Simulation summary

| Formula | Symmetry | System | Method | Remark | WF [eV] |
|---|---|---|---|---|---|
| orthorhombic Sc3As2S(001) surface | No. 71 | film thickness 11.3 Å | DFT (PBEsol) | - | 4.17 |
| rhombohedral MgSc2Hf(11-20) surface | No. 166 | film thickness 11.1 Å | hybrid DFT (HSE06) | - | 3.25 |
| cubic PuSb(001) surface | No. 225 | film thickness 6.1 Å | mTASK | - | 4.19 |
| hexagonal LuAgSn(11-20) surface | No. 186 | film thickness 9.2 Å | SOGGA | - | 3.95 |
| LaCu2P2 | I4/mmm | (101) surface, 11.0 Å film | DFT-LDA | - | 5.03 |
| IrRh2Pt | R-3m | (11-20) surface, 12.2 Å film | DFT (PBEsol) | - | 4.98 |
| Pt2Ag | - | (11-20) slab, t_film ≈ 12 Å, surface ∥ parent {110}_cubic | rev-vdW-DF2 | - | 5.18 |
| TaGeSb | P4/nmm | (100) surface, 11.1 Å film | mBEEF | - | 4.52 |
| tetragonal Ta5Mo4(110) surface | No. 139 | film thickness 6.8 Å | hybrid DFT (HSE06) | doubtful: the k-mesh, or the interpolation on it, may be too coarse | 4.82 |
| cubic RuIr3(111) surface | No. 221 | film thickness 8.8 Å | DFT-LDA | - | 5.43 |
| tetragonal La4PdAg3(110) surface | No. 123 | film thickness 7.9 Å | AM05 | - | 2.23 |
| monoclinic V6Mo(100) surface | No. 12 | film thickness 8.9 Å | hybrid DFT (HSE06) | - | 3.97 |
| V8N | P42/mnm | (100) surface, 17.2 Å film | HISS | - | 4.81 |
| hexagonal PdNiGe(10-10) surface | No. 189 | film thickness 21.5 Å | DFT (PBEsol) | - | 4.73 |
| tetragonal Cu2SiSe4(101) surface | No. 121 | film thickness 14.2 Å | r2SCAN+SOC | - | 5.68 |
| tetragonal ScPdAg(110) surface | No. 107 | film thickness 9.7 Å | DFT (r2SCAN) | - | 3.84 |